Calculated properties

With r2SCAN+rVV10, we obtain for PS2 in P21 a magnetic moment of 0.00 μB per atom. Calculations on boron carbide (B13C2) with DFT-r2SCAN yield a magnetic moment of 0.00 μB per atom. Calculations on Sr3Sc2O6 in I4/mmm with DFT-r2SCAN yield a magnetic moment of 0.00 μB per atom. With DFT-r2SCAN, we obtain for Sc3Ni2Ir in P-3m1 a magnetic moment of 0.02 μB per atom. Calculations on SrP in P-62m with DFT-r2SCAN yield a magnetic moment of 0.00 μB per atom. With DFT-r2SCAN, we obtain for SrCu3Ru4O12 in Im-3 a magnetic moment of 0.25 μB per atom. With DFT-r2SCAN, we obtain for ZnBeTe2 in P-4m2 a magnetic moment of 0.00 μB per atom. With r2SCANh, we obtain for wurtzite LiBr in P63mc a magnetic moment of 0.00 μB per atom. With DFT-r2SCAN, we obtain for V3MoO6 in R3 a magnetic moment of 0.00 μB per atom. Calculations on Ag2Mo3Te3O16 in C2 with DFT-r2SCAN yield a magnetic moment of 0.00 μB per atom. Calculations on matlockite-type BaBrF in P4/nmm with r2SCAN+rVV10 yield a magnetic moment of 0.00 μB per atom. With r2SCAN+rVV10, we obtain for YAsSe in P4/nmm a magnetic moment of 0.00 μB per atom. With DFT-r2SCAN, we obtain for Co3InN in Pm-3m a magnetic moment of 0.66 μB per atom. With DFT-r2SCAN, we obtain for RbSr(CO3)F in P-6m2 a magnetic moment of 0.00 μB per atom. Calculations on CaTh3N4 in Pm-3m with r2SCAN+rVV10 yield a magnetic moment of 0.00 μB per atom. Calculations on PtThS2 in P3m1 with rev-vdW-DF2 yield a magnetic moment of 0.00 μB per atom. With DFT-r2SCAN, we obtain for ThFeAl in Imma a magnetic moment of 0.00 μB per atom. Calculations on YPdGa in Pnma with DFT-r2SCAN yield a magnetic moment of 0.00 μB per atom. With DFT-r2SCAN, we obtain for Cu2Cr3TiS8 in R-3m a magnetic moment of 0.58 μB per atom. With DFT-r2SCAN, we obtain for Ti2NbC3 in P-3m1 a magnetic moment of 0.00 μB per atom. With r2SCAN+U, we obtain for Ti8O13 in R-3 a magnetic moment of 0.00 μB per atom. Calculations on Ca5P3H in P63/mcm with r2SCAN+rVV10 yield a magnetic moment of 0.00 μB per atom. Calculations on La3SnS6 in Cmc21 with r2SCAN+rVV10 yield a magnetic moment of 0.00 μB per atom. With DFT-r2SCAN, we obtain for Lu6Ge4O17 in P2/c a magnetic moment of 0.00 μB per atom.